r2SCAN run on GaAl₅As₄Sb₂ in #156, [0001], [11̄00] shear strain component = +5.4% finished: ΔE vs. the undeformed cell = 7.133 meV atom⁻¹, τ_shear = 1.686 GPa
HSE06+D3 run on C₂H₉N₄O₄P in #9, 2 GPa finished: calculated energy band gap = 6.48 eV